Sr2(SeO4)F2 in C2/c was studied in r2SCAN, where its Sr a-axis RMS displacement at 298 K equals 0.110 Å, its u_rms(Sr) along b at 298 K equals 0.098 Å, its √⟨u_c²⟩ of Sr at 298 K equals 0.095 Å, its Se a-axis RMS displacement at 298 K equals 0.098 Å, its u_rms(Se) along b at 298 K equals 0.086 Å and its √⟨u_c²⟩ of Se at 298 K equals 0.089 Å.

PrMn2Si2 in I4/mmm was studied in r2SCAN (remark: without LO-TO splitting), where its top zone-centre optical mode equals 345 cm^-1.

Within r2SCAN+rVV10 and r2SCAN, Bi2S3 in C2/m is found to have a position of the strongest infrared absorption band of 104 cm^-1, an integrated intensity of the strongest infrared absorption band of 1395 km/mol, a summed IR intensity ΣI_IR of 4393 km/mol and a max. polar LO freq. of 290 cm^-1.

Within r2SCAN+rVV10, WTe2 in Pmn21 is found to have an α_a (300 K) of 9.6 10⁻⁶/K, a b-axis CTE at 300 K of 7.3 10⁻⁶/K and a c-axis CTE at 300 K of 3.0 10⁻⁶/K.

Sr3YIrO6 in R-3c was studied in r2SCAN, where its high-frequency dielectric constant equals 4.45, its ionic part of the relative permittivity equals 8.95, its n equals 2.11, its birefringence equals 0.204, its sub-bandgap reflectance equals 0.127 and its electronic polarizability α_e equals 20.1 Å³ per formula unit.

Electron transport in LiP in P2_1/c was studied in HSE06 + spin-orbit coupling, where its peak thermoelectric power factor per relaxation time at 300 K for a thermopower magnitude of 100 μV/K or more equals 3.9 ×10¹⁰ W/(m K² s) and its peak thermoelectric power factor per relaxation time at 600 K for a thermopower magnitude of 100 μV/K or more equals 21 ×10¹⁰ W/(m K² s).

Within HSE06 + spin-orbit coupling, electron transport in SrCuScSe3 in P2_1/m is found to have a Seebeck coefficient α for a doping density of 1e+18/cm³ at 600 K of -558 μV K⁻¹, a Seebeck coefficient α for a doping density of 1e+19/cm³ at 600 K of -360 μV K⁻¹, a Seebeck coefficient α for a doping density of 1e+20/cm³ at 600 K of -164 μV K⁻¹ and a Seebeck coefficient α for a doping density of 1e+21/cm³ at 600 K of -31 μV K⁻¹.

Electrons in Sr2MgMoO6 in I4/m was studied in r2SCAN + spin-orbit coupling, where its maximum power factor per unit relaxation time (PF/τ) at 300 K equals 19 ×10¹⁰ W/(m K² s), its maximum power factor per unit relaxation time (PF/τ) at 600 K equals 45 ×10¹⁰ W/(m K² s) and its maximum power factor per unit relaxation time (PF/τ) at 900 K equals 57 ×10¹⁰ W/(m K² s).

Sc2Al in P6_3/mmc was studied in r2SCAN, where its thermal pressure coefficient along the a axis at 300 K equals 2.2 MPa/K, its b-axis thermal pressure coefficient at 300 K equals 2.2 MPa/K and its thermal pressure slope ∂P_th/∂T along c at 300 K equals 2.5 MPa/K.

Within r2SCAN, Ag5(BF4)F4 in I-4 is found to have an E_above_hull of 88 meV per atom, a crystal binding energy relative to isolated atoms of 3.62 eV atom⁻¹ and a calculated density of 5.68 g/cc.

LaAlO3 in Imma (calculated at 300 K) was studied in r2SCAN, where its median mean free path of heat carriers equals 4.4 nm, its median heat-carrier speed equals 3.8 km/s and its median lifetime of heat-carrying phonons equals 1.1 ps.

Within r2SCAN, NaPr2OsO6 in P2_1/c (calculated at 600 K) is found to have a median mean free path of heat carriers of 18 nm, a median heat-carrier speed of 2.7 km/s and a median lifetime of heat-carrying phonons of 6.3 ps.

Mg2P2Se6 in R-3 (calculated at 600 K) was studied in r2SCAN+rVV10, where its lattice thermal conductivity (κ_l) along [100] equals 3.1 W/m-K, its phonon thermal conductivity along b equals 3.1 W/m-K and its κ_L along c equals 0.62 W/m-K.

PtSiS in Pca2_1 was studied in r2SCAN, where its peak center of the strongest Raman line equals 378 cm^-1, its area percentage of the strongest Raman peak equals 22, its scattering efficiency of the most intense Raman band equals 1400 ×10⁻⁹ per cm per sr, its summed Raman efficiency ΣS_i (all peaks) equals 6000 ×10⁻⁹ per cm per sr and its average electronic permittivity ε_el equals 13.57.

Within r2SCAN, Ba2ScGaO5 in Imma is found to have a one-dimensional r.m.s. amplitude of vibration of barium atoms at 0 K of 0.036 Å, a one-dimensional r.m.s. amplitude of vibration of scandium atoms at 0 K of 0.041 Å, a one-dimensional r.m.s. amplitude of vibration of gallium atoms at 0 K of 0.036 Å and a one-dimensional r.m.s. amplitude of vibration of oxygen atoms at 0 K of 0.062 Å.

Ba4La2RuSbO12 in C2/m was studied in r2SCAN, where its one-dimensional r.m.s. amplitude of vibration of barium atoms at 298 K equals 0.098 Å, its one-dimensional r.m.s. amplitude of vibration of lanthanum atoms at 298 K equals 0.069 Å, its one-dimensional r.m.s. amplitude of vibration of ruthenium atoms at 298 K equals 0.059 Å, its one-dimensional r.m.s. amplitude of vibration of antimony atoms at 298 K equals 0.058 Å and its one-dimensional r.m.s. amplitude of vibration of oxygen atoms at 298 K equals 0.115 Å.